Relaxed structures from a DFT study of P on Si's site next to interstitial H in ZrSiO4 (I41/amd)

They can include metastable forms and reference structures, such as a clean host or a free molecule. Learned potentials proposed many of the starting structures, and made any amorphous part.

A periodic cell (HO120PSi29Zr30, charge -2), relaxed in DD-r2SCAN (25.7% exact exchange):
181
Lattice="-9.8774 3.2925 -8.9279 3.2925 9.8774 8.9279 9.8774 -3.2925 -8.9279" pbc="T T T"
O 0.017 1.196 -15.967
Si 0.006 -0.002 -14.888
O 1.249 3.302 -14.437
O 1.204 0.016 -13.804
Zr 3.276 0.008 -13.353
Si 0.011 3.298 -13.401
O -3.229 2.034 -13.158
O 3.287 2.088 -12.944
O -0.017 2.099 -12.321
O 0.01 4.52 -12.35
Zr -0.022 0.012 -11.91
Si 3.266 3.304 -11.891
O 2.071 -0.003 -11.471
O 4.495 -0.007 -11.461
O 2.087 6.586 -11.486
O -2.202 3.432 -10.887
O 2.047 3.306 -10.836
O 4.482 3.295 -10.831
O -4.501 3.311 -10.505
Si 3.281 -0.03 -10.399
Zr -0.091 3.311 -10.449
Si 3.297 6.583 -10.422
Zr -6.547 3.294 -10.346
O 6.587 -1.215 -9.987
O -0.012 1.226 -9.994
O 6.585 1.206 -9.989
O -0.031 5.378 -10.004
O 3.3 5.372 -9.356
O 3.299 7.792 -9.354
O -3.246 1.193 -9.304
O 3.28 1.193 -9.35
O -3.275 5.365 -9.19
Si 0.012 0.012 -8.929
Si 6.587 -0.005 -8.909
Zr 3.267 3.28 -8.935
Si 0.001 6.586 -8.933
Zr -3.322 3.272 -8.837
O -7.809 3.304 -8.485
O -1.213 3.281 -8.519
O 1.198 3.313 -8.513
O 5.367 3.295 -8.523
O -5.398 3.263 -8.358
O 1.221 0.012 -7.861
O 5.363 0.001 -7.876
O 7.819 0.003 -7.88
O -1.192 6.602 -7.852
O 1.223 6.567 -7.881
O 5.376 6.582 -7.858
Si 6.578 3.283 -7.458
Zr -3.287 6.582 -7.463
Zr 3.325 -0.023 -7.435
Si -6.639 3.296 -7.375
Si -0.006 3.302 -7.446
Zr 3.29 6.579 -7.446
O -3.282 2.062 -6.955
O 3.267 2.08 -7.037
O 3.298 4.499 -7.024
O 3.305 8.659 -7.02
O -3.292 4.5 -6.939
O 6.58 -2.087 -6.5
O -0.003 2.089 -6.378
O 6.579 2.09 -6.393
O -0.019 4.507 -6.373
O 6.59 4.515 -6.411
O 0.01 8.651 -6.411
O -6.632 4.511 -6.323
Zr 0.025 0.006 -5.954
Si 3.296 3.281 -5.964
Si -3.299 3.283 -5.902
Zr -6.577 6.594 -5.941
Zr -0.007 6.613 -5.941
Zr 6.588 6.594 -5.949
Zr 6.647 -0.054 -5.849
O 8.754 -0.056 -5.607
O 2.095 -0.012 -5.508
O 4.504 0.052 -5.533
O -4.511 6.595 -5.511
O -2.081 6.592 -5.518
O 2.083 6.592 -5.544
O 4.501 6.581 -5.527
O -4.518 3.28 -4.851
O 2.085 3.3 -4.898
O 4.514 3.262 -4.912
O 8.711 3.411 -4.92
O -2.094 9.864 -4.894
O 2.094 9.868 -4.9
O -2.084 3.281 -4.845
Zr 0.005 3.304 -4.462
Zr 6.633 3.328 -4.525
Si -3.294 6.59 -4.46
Si 3.284 6.597 -4.47
Zr 0.004 10.015 -4.501
Si 3.316 0.016 -4.441
O 7.123 1.327 -4.165
O 6.607 5.409 -4.098
O 0.002 7.798 -4.052
O 0.019 1.217 -4.044
O 0.005 5.371 -4.033
O -6.583 7.806 -4.031
O 6.581 7.807 -4.021
H 5.41 0.439 -3.526
O -3.294 1.217 -3.401
O 3.264 1.223 -3.366
O -3.3 5.376 -3.392
O 3.254 5.391 -3.406
O 9.911 5.39 -3.399
O -3.298 7.797 -3.388
O 3.295 7.805 -3.402
Si 0.021 0.007 -2.977
Zr 3.307 3.314 -2.984
Zr 9.855 3.309 -2.988
Si -0.002 6.604 -2.987
Si 6.584 6.572 -2.987
Zr -3.269 9.892 -2.979
Zr -3.297 3.293 -2.948
P 6.419 0.893 -2.709
O 1.21 3.298 -2.558
O 7.819 3.391 -2.569
O 5.316 3.513 -2.596
O -5.364 9.883 -2.554
O -1.211 3.295 -2.543
O -1.217 9.92 -2.538
O 1.224 9.89 -2.545
O 1.216 -0.002 -1.898
O -1.214 6.583 -1.917
O 1.206 6.6 -1.91
O 5.368 6.558 -1.93
O 7.797 6.557 -1.931
Si 6.537 3.059 -1.587
Si 0.007 3.3 -1.489
Zr -3.3 6.585 -1.49
Zr 3.289 6.591 -1.493
Zr 9.882 6.577 -1.505
Si 0.007 9.907 -1.495
O 3.251 4.525 -1.051
O 9.91 4.5 -1.076
O -3.284 8.668 -1.061
O 3.302 8.676 -1.064
O 3.332 2.101 -1.048
O -3.306 11.089 -1.047
O 6.56 4.398 -0.472
O 0.011 2.085 -0.43
O 0.013 4.513 -0.429
O 6.576 8.624 -0.429
O -0.01 8.672 -0.444
Zr 0 0 -0.015
Si 3.294 3.314 0.01
Zr 6.585 6.474 -0.042
Zr 0.001 6.596 -0.017
Si -3.29 9.875 0.007
O 8.665 6.522 0.374
O 11.094 6.549 0.381
O -2.083 6.589 0.408
O 2.086 6.603 0.42
O 4.505 6.573 0.41
O 2.081 3.292 1.071
O 4.488 3.311 1.092
O -2.079 9.894 1.072
O 2.099 9.875 1.071
Si 9.876 6.546 1.439
Zr 0.005 3.291 1.482
Si 3.301 6.592 1.483
Zr 0.016 9.878 1.48
O 0.013 5.389 1.905
O 6.579 5.368 1.892
O 0.04 7.808 1.877
O 6.593 7.784 1.901
O 3.312 7.804 2.546
O 3.294 5.385 2.553
O -3.365 11.96 2.609
Si 0.038 6.61 2.955
Si 6.584 6.581 2.963
O -1.198 9.879 3.396
O 1.23 9.875 3.401
O 1.24 6.596 4.025
O 5.375 6.586 4.034
Zr 3.303 6.591 4.467
Si 0.014 9.886 4.458
O 3.309 8.672 4.886
O 6.628 8.682 5.554
O 2.09 9.891 7

A periodic cell (HO120PSi29Zr30, charge +2), relaxed in r2SCAN:
181
Lattice="-9.9343 3.3114 -8.9818 3.3114 9.9343 8.9818 9.9343 -3.3114 -8.9818" pbc="T T T"
O -0.022 1.233 -16.022
Si -0.008 0.002 -14.964
O 1.219 3.298 -14.534
O 1.206 0.006 -13.878
Zr 3.325 0.004 -13.485
Si -0.018 3.441 -13.542
O 3.316 2.091 -13.058
O -3.195 2.144 -12.942
H -1.244 1.941 -12.565
O -0.274 2.095 -12.515
O 0.034 4.528 -12.368
P -3.309 3.34 -11.965
Si 3.311 3.306 -11.981
O 2.092 0.013 -11.553
O 4.528 0.003 -11.559
O 2.088 6.626 -11.548
O -4.493 3.298 -10.996
O -2.125 3.359 -10.976
O 2.056 3.261 -10.94
O 4.513 3.317 -10.891
Si 3.318 0.005 -10.481
Zr -6.686 3.304 -10.499
Si 3.308 6.62 -10.476
Zr 0.045 3.363 -10.419
O 6.615 -1.212 -10.062
O -0.003 1.229 -10.107
O 6.616 1.227 -10.06
O 0 5.418 -10.04
O 3.314 1.223 -9.407
O -3.303 1.252 -9.428
O -3.313 5.385 -9.418
O 3.294 5.394 -9.409
O 3.31 7.838 -9.4
Si -0.004 0.022 -9.004
Si 6.616 0.007 -8.998
Zr 3.338 3.307 -8.968
Si 0.001 6.646 -8.972
Zr 3.292 9.929 -8.972
Zr -3.326 3.318 -8.927
O -7.85 3.316 -8.567
O -5.41 3.31 -8.594
O -1.211 3.317 -8.582
O 1.217 3.32 -8.561
O 5.412 3.312 -8.547
O 1.213 0.022 -7.928
O 5.404 0.005 -7.91
O 7.829 0.001 -7.918
O -1.22 6.627 -7.906
O 1.218 6.636 -7.902
O 5.408 6.625 -7.913
Zr 3.292 -0.003 -7.496
Si -6.625 3.316 -7.501
Si -0.003 3.31 -7.48
Si 6.631 3.315 -7.473
Zr -3.307 6.637 -7.48
Zr 3.314 6.62 -7.486
O -3.309 2.105 -7.066
O 3.323 2.087 -7.061
O -3.31 4.528 -7.062
O 3.319 4.523 -7.06
O 3.314 8.72 -7.056
O 6.63 -2.087 -6.364
O -0.006 2.091 -6.419
O 6.615 2.101 -6.382
O -6.616 4.531 -6.424
O -0.006 4.529 -6.417
O 6.632 4.537 -6.402
O -0.011 8.719 -6.399
Zr 6.601 0.018 -6.052
Si -3.306 3.316 -5.979
Si 3.318 3.304 -5.985
Zr -6.601 6.625 -5.99
Zr 0 6.609 -5.991
Zr 6.627 6.639 -5.998
O 2.1 0 -5.579
O 8.682 0.106 -5.583
O -4.523 6.628 -5.565
O -2.088 6.624 -5.562
O 2.093 6.607 -5.563
O 4.534 6.607 -5.565
O 4.555 -0.016 -5.541
O -4.527 3.315 -4.916
O -2.088 3.315 -4.914
O 2.097 3.301 -4.917
O 4.538 3.3 -4.91
O 8.714 3.295 -4.911
O -2.091 9.949 -4.911
O 2.086 9.91 -4.899
Si 3.308 -0.009 -4.498
Zr 0.004 3.303 -4.488
Zr 6.622 3.372 -4.474
Si -3.306 6.625 -4.489
Si 3.315 6.575 -4.5
Zr -0.018 9.864 -4.479
O -0.006 1.213 -4.072
O 0.003 5.396 -4.067
O 6.63 5.418 -4.064
O -6.629 7.84 -4.064
O 0.005 7.828 -4.061
O 6.613 7.851 -4.069
O 6.601 1.191 -3.983
O -3.31 1.226 -3.42
O 3.305 1.205 -3.418
O -3.315 5.41 -3.415
O 3.315 5.374 -3.415
O 9.929 5.416 -3.423
O -3.306 7.844 -3.416
O 3.316 7.792 -3.415
Zr -3.309 3.317 -2.997
Zr 3.309 3.295 -2.993
Zr 9.942 3.354 -2.993
Si 0.003 6.603 -2.986
Si 6.622 6.64 -2.988
Zr 3.349 9.789 -2.988
Zr -3.321 9.928 -2.991
O -1.219 3.31 -2.571
O 1.221 3.298 -2.57
O 5.411 3.318 -2.57
O 7.844 3.311 -2.57
O -5.408 9.933 -2.566
O -1.201 9.942 -2.582
O 1.238 9.949 -2.574
O 1.202 -0.003 -1.922
O -1.215 6.621 -1.915
O 1.225 6.618 -1.919
O 5.401 6.623 -1.919
O 7.839 6.632 -1.916
Si 0 3.306 -1.502
Si 6.626 3.31 -1.492
Zr -3.309 6.627 -1.497
Zr 3.314 6.581 -1.476
Zr 9.928 6.64 -1.492
Si 0.011 9.949 -1.498
O 3.322 2.074 -1.076
O 3.311 4.509 -1.069
O 9.931 4.544 -1.071
O -3.305 8.719 -1.074
O 3.321 8.71 -1.075
O -3.305 11.157 -1.08
O -0.003 2.091 -0.421
O 0.004 4.526 -0.426
O 6.63 4.524 -0.416
O 0.008 8.732 -0.426
O 6.618 8.721 -0.426
Si 3.316 3.291 0.003
Zr 0.002 6.628 0
Zr 6.624 6.625 0.004
Si -3.307 9.939 -0.003
O -2.089 6.615 0.434
O 2.096 6.618 0.423
O 4.53 6.609 0.426
O 8.713 6.647 0.441
O 11.146 6.64 0.443
O 2.097 3.298 1.076
O 4.536 3.302 1.073
O -2.087 9.947 1.067
O 2.09 9.954 1.051
Zr 0.007 3.316 1.46
Si 3.312 6.62 1.5
Si 9.929 6.637 1.517
Zr 0.002 9.932 1.495
O 0.015 5.404 1.919
O 6.627 5.409 1.926
O -0.005 7.844 1.919
O 6.618 7.847 1.922
O 3.308 5.402 2.574
O 3.312 7.844 2.565
O -3.308 12.036 2.558
Si -0.001 6.626 2.991
Si 6.62 6.629 2.996
Zr 3.307 9.931 2.986
O -1.219 9.946 3.413
O 1.216 9.938 3.407
O 1.213 6.625 4.071
O 5.405 6.622 4.071
Zr 3.312 6.624 4.492
Si 0 9.948 4.485
O 3.303 8.713 4.912
O 6.611 8.713 5.564
Si 3.292 9.931 5.983
O 2.083 9.932 7.068

A periodic cell (HO120PSi29Zr30), relaxed in r2SCAN:
181
Lattice="-9.9343 3.3114 -8.9818 3.3114 9.9343 8.9818 9.9343 -3.3114 -8.9818" pbc="T T T"
O 0 1.215 -16.042
O 1.222 3.312 -14.544
O 1.217 -0.001 -13.893
Zr 3.309 0.001 -13.466
Si -0.011 3.311 -13.486
O -3.102 2.082 -12.998
O 3.307 2.095 -13.043
O -0.018 2.093 -12.412
O -0.017 4.529 -12.412
P -3.523 3.312 -12.054
Si 3.291 3.314 -11.971
O 2.092 0.001 -11.551
O 4.531 -0.001 -11.551
O 2.094 6.621 -11.551
O -2.237 3.312 -10.999
O 2.062 3.314 -10.91
O 4.512 3.318 -10.899
O -4.482 3.31 -10.738
Si 3.312 0 -10.48
Zr -6.654 3.312 -10.455
Zr -0.059 3.311 -10.525
Si 3.311 6.622 -10.477
O 6.63 -1.219 -10.064
O -0.018 1.221 -10.066
O 6.628 1.22 -10.064
O -0.019 5.402 -10.066
O -3.287 1.205 -9.386
O 3.311 1.221 -9.412
O -3.285 5.418 -9.387
O 3.31 5.405 -9.404
O 3.31 7.841 -9.406
Si -0.001 0.005 -8.986
Si 6.627 0 -8.997
Zr -3.306 3.312 -8.964
Zr 3.294 3.311 -8.984
Si 0.001 6.618 -8.986
O -7.851 3.312 -8.551
O -1.216 3.31 -8.602
O 1.211 3.314 -8.573
O 5.401 3.306 -8.555
O -5.417 3.312 -8.53
O 1.217 0.012 -7.912
O 5.415 0 -7.923
O 7.844 0 -7.919
O -1.214 6.632 -7.908
O 1.219 6.611 -7.912
O 5.405 6.619 -7.907
Zr 3.31 0.002 -7.491
Si -6.635 3.312 -7.47
Si -0.006 3.311 -7.506
Si 6.619 3.308 -7.481
Zr -3.308 6.626 -7.481
Zr 3.312 6.619 -7.484
O 3.303 2.097 -7.069
O 3.318 4.53 -7.056
O 3.312 8.712 -7.062
O -3.305 2.091 -7.047
O -3.304 4.534 -7.048
O 6.628 -2.089 -6.4
O -0.014 2.096 -6.426
O 6.627 2.087 -6.403
O -6.638 4.531 -6.4
O -0.017 4.528 -6.428
O 6.621 4.525 -6.406
O 0.002 8.718 -6.406
Zr 0.013 0.001 -5.989
Zr 6.655 0 -6.025
Si -3.312 3.313 -5.981
Si 3.317 3.307 -5.988
Zr -6.62 6.624 -5.98
Zr -0.001 6.621 -5.992
Zr 6.624 6.622 -5.984
Si 3.314 9.929 -5.988
O 2.105 0.001 -5.558
O 4.52 0.002 -5.634
O 8.733 -0.001 -5.608
O -4.53 6.628 -5.559
O -2.091 6.626 -5.56
O 2.091 6.621 -5.562
O 4.53 6.621 -5.563
O -4.533 3.314 -4.913
O -2.094 3.314 -4.908
O 2.094 3.316 -4.919
O 4.536 3.285 -4.912
O 8.724 3.329 -4.916
O 2.097 9.914 -4.915
O -2.084 9.96 -4.909
Si 3.343 0.001 -4.491
Zr 0 3.311 -4.499
Zr 6.641 3.317 -4.478
Si -3.311 6.627 -4.488
Si 3.312 6.618 -4.491
Zr 0.017 9.926 -4.475
O 0.002 1.22 -4.069
O 0.001 5.403 -4.072
O 6.617 5.403 -4.064
O -6.629 7.843 -4.065
O -0.007 7.84 -4.064
O 6.625 7.839 -4.063
O 6.838 1.23 -4.017
H 5.178 0.006 -3.715
O -3.312 1.219 -3.42
O 3.28 1.22 -3.408
O -3.317 5.409 -3.416
O 3.317 5.398 -3.42
O 9.941 5.407 -3.415
O -3.306 7.847 -3.415
O 3.314 7.834 -3.415
Si -0.004 0.002 -2.995
Zr -3.31 3.312 -2.998
Zr 3.312 3.307 -2.993
Zr 9.937 3.317 -2.996
Si -0.003 6.618 -2.993
Si 6.623 6.622 -2.99
Zr -3.312 9.939 -2.99
Zr 3.311 9.928 -2.995
O -1.215 3.312 -2.573
O 1.222 3.313 -2.572
O 5.418 3.273 -2.57
O 7.853 3.361 -2.558
O -5.403 9.933 -2.566
O 1.228 9.886 -2.557
O -1.207 9.973 -2.568
O 1.206 0.001 -1.91
O -1.222 6.616 -1.921
O 1.218 6.617 -1.922
O 5.404 6.623 -1.919
O 7.842 6.62 -1.919
Si 0.003 3.311 -1.5
Si 6.633 3.314 -1.488
Zr -3.32 6.625 -1.496
Zr 3.313 6.622 -1.495
Zr 9.932 6.621 -1.497
Si 0.009 9.933 -1.488
O 3.313 2.089 -1.065
O 3.323 4.526 -1.074
O 9.948 4.53 -1.069
O -3.303 8.719 -1.071
O 3.324 8.716 -1.071
O -3.312 11.156 -1.064
O 0.003 2.093 -0.425
O 0.003 4.528 -0.425
O 6.609 4.537 -0.42
O -0.017 8.707 -0.424
O 6.624 8.715 -0.427
Si 3.321 3.312 0.003
Zr -0.002 6.622 0
Zr 6.621 6.624 0.005
Zr 13.234 6.621 0.003
Si -3.308 9.934 0.006
O -2.097 6.616 0.428
O 2.094 6.623 0.423
O 4.53 6.62 0.425
O 8.716 6.629 0.43
O 11.15 6.629 0.43
O 2.1 3.314 1.074
O 4.534 3.308 1.079
O -2.093 9.937 1.081
O 2.096 9.926 1.073
Zr 0.016 3.311 1.49
Si 3.312 6.624 1.498
Si 9.932 6.625 1.504
Zr 0.005 9.933 1.5
O 0.003 5.405 1.92
O 6.635 5.406 1.929
O 0.007 7.841 1.918
O 6.616 7.84 1.917
O 3.313 5.406 2.571
O 3.318 7.842 2.571
O -3.328 12.026 2.582
Si 0.007 6.625 2.992
Si 6.63 6.628 2.998
O -1.217 9.929 3.422
O 1.225 9.932 3.419
O 1.224 6.622 4.066
O 5.411 6.619 4.071
Zr 3.316 6.623 4.492
Si 0.005 9.934 4.49
O 3.313 8.716 4.918
O 6.593 8.715 5.574
O 2.088 9.938 7.06

A periodic cell (HO120PSi29Zr30, charge -2), relaxed in r2SCAN:
181
Lattice="-9.9343 3.3114 -8.9818 3.3114 9.9343 8.9818 9.9343 -3.3114 -8.9818" pbc="T T T"
O 0.017 1.204 -16.064
Si 0.006 -0.002 -14.978
O 1.257 3.322 -14.526
O 1.211 0.016 -13.886
Si 0.012 3.316 -13.483
Zr 3.294 0.009 -13.434
O -3.243 2.048 -13.237
O 3.306 2.1 -13.023
O -0.017 2.109 -12.396
O 0.008 4.547 -12.425
Zr -0.023 0.012 -11.982
Si 3.285 3.324 -11.962
O 2.099 6.624 -11.555
O 2.082 -0.002 -11.541
O 4.522 -0.007 -11.531
O -2.211 3.446 -10.953
O 2.058 3.326 -10.9
O 4.509 3.314 -10.896
O -4.53 3.321 -10.566
Si 3.3 -0.03 -10.461
Zr -0.093 3.33 -10.512
Si 3.317 6.621 -10.484
Zr -6.585 3.313 -10.407
O -0.012 1.233 -10.055
O -0.031 5.409 -10.065
O 6.624 -1.223 -10.048
O 6.622 1.214 -10.05
O -3.264 1.201 -9.36
O 3.299 1.202 -9.405
O 3.319 5.403 -9.412
O 3.318 7.838 -9.41
O -3.294 5.396 -9.246
Si 0.012 0.012 -8.983
Si 6.625 -0.004 -8.963
Zr 3.285 3.3 -8.989
Si 0.001 6.624 -8.987
Zr -3.342 3.291 -8.888
O -1.221 3.3 -8.571
O 1.206 3.332 -8.564
O 5.397 3.315 -8.576
O -7.856 3.323 -8.536
O -5.428 3.284 -8.407
O 1.229 0.012 -7.908
O 5.393 0.001 -7.923
O 7.864 0.002 -7.927
O -1.2 6.64 -7.899
O 1.231 6.604 -7.927
O 5.406 6.619 -7.904
Zr 3.343 -0.022 -7.48
Si -0.006 3.321 -7.491
Si 6.616 3.303 -7.504
Zr -3.306 6.62 -7.505
Zr 3.309 6.617 -7.491
Si -6.679 3.315 -7.418
O 3.286 2.091 -7.08
O 3.317 4.526 -7.067
O 3.323 8.708 -7.064
O -3.301 2.074 -6.997
O -3.311 4.528 -6.981
O 6.617 -2.099 -6.539
O -0.003 2.1 -6.416
O 6.618 2.101 -6.433
O -6.672 4.539 -6.36
O -0.019 4.534 -6.411
O 6.628 4.543 -6.45
O 0.009 8.699 -6.449
Zr 0.026 0.007 -5.989
Si 3.315 3.3 -6
Zr -6.615 6.633 -5.976
Zr 6.626 6.633 -5.984
Zr -0.007 6.651 -5.976
Zr 6.685 -0.055 -5.89
Si -3.318 3.303 -5.938
O 8.803 -0.057 -5.641
O 4.532 0.052 -5.566
O -2.092 6.63 -5.551
O 2.095 6.629 -5.578
O 4.528 6.619 -5.56
O 2.107 -0.011 -5.541
O -4.538 6.634 -5.544
O -4.546 3.299 -4.88
O -2.096 3.3 -4.874
O 2.096 3.318 -4.926
O 4.541 3.282 -4.941
O 8.761 3.434 -4.95
O -2.104 9.922 -4.924
O 2.105 9.924 -4.929
Zr 6.671 3.347 -4.557
Si 3.336 0.016 -4.468
Zr 0.005 3.322 -4.489
Si -3.312 6.628 -4.486
Si 3.302 6.635 -4.497
Zr 0.004 10.073 -4.53
O 7.164 1.338 -4.197
O 0.018 1.225 -4.069
O 0.005 5.4 -4.058
O 6.644 5.439 -4.122
O 0.002 7.843 -4.076
O -6.621 7.852 -4.056
O 6.618 7.853 -4.045
H 5.445 0.425 -3.55
O -3.314 1.225 -3.421
O 3.285 1.23 -3.384
O -3.319 5.407 -3.412
O 3.272 5.421 -3.426
O 9.968 5.421 -3.418
O -3.316 7.844 -3.408
O 3.314 7.851 -3.421
Si 0.02 0.007 -2.995
Zr -3.316 3.312 -2.967
Zr 3.325 3.333 -3.002
Zr 9.913 3.328 -3.006
Si -0.002 6.641 -3.005
Si 6.622 6.611 -3.005
Zr -3.288 9.95 -2.997
P 6.455 0.897 -2.728
O -1.219 3.313 -2.559
O 1.218 3.316 -2.574
O 7.866 3.411 -2.584
O 5.347 3.528 -2.612
O -5.393 9.94 -2.57
O 1.231 9.948 -2.562
O -1.224 9.98 -2.555
O 1.222 -0.002 -1.909
O -1.222 6.62 -1.928
O 1.213 6.637 -1.92
O 5.398 6.595 -1.941
O 7.842 6.595 -1.942
Si 6.577 3.08 -1.595
Si 0.006 3.318 -1.498
Zr -3.319 6.624 -1.5
Zr 3.307 6.629 -1.501
Zr 9.939 6.615 -1.514
Si 0.007 9.964 -1.504
O 3.351 2.112 -1.054
O 9.967 4.527 -1.083
O 3.271 4.552 -1.058
O -3.302 8.717 -1.068
O 3.321 8.725 -1.071
O -3.326 11.153 -1.053
O 6.598 4.426 -0.475
O 0.011 2.096 -0.432
O 0.012 4.54 -0.431
O -0.01 8.721 -0.448
O 6.614 8.674 -0.431
Zr 0 0 -0.015
Si 3.313 3.333 0.01
Zr 6.622 6.512 -0.042
Zr 0.001 6.634 -0.018
Si -3.309 9.931 0.007
O -2.094 6.627 0.409
O 2.098 6.641 0.422
O 4.532 6.612 0.413
O 8.713 6.559 0.376
O 11.159 6.586 0.383
O 2.092 3.312 1.078
O 4.515 3.33 1.099
O 2.11 9.931 1.078
O -2.09 9.951 1.079
Si 9.932 6.583 1.448
Zr 0.006 3.311 1.491
Si 3.32 6.63 1.492
Zr 0.017 9.935 1.489
O 0.012 5.419 1.916
O 6.617 5.399 1.903
O 6.631 7.831 1.912
O 0.042 7.854 1.887
O 3.314 5.416 2.569
O 3.331 7.85 2.562
O -3.386 12.028 2.626
Si 0.038 6.649 2.973
Si 6.623 6.62 2.981
O -1.206 9.936 3.416
O 1.238 9.932 3.421
O 1.249 6.634 4.05
O 5.405 6.624 4.059
Zr 3.322 6.629 4.494
Si 0.014 9.943 4.485
O 3.328 8.721 4.915
O 6.666 8.73 5.589
O 2.1 9.948 7.043
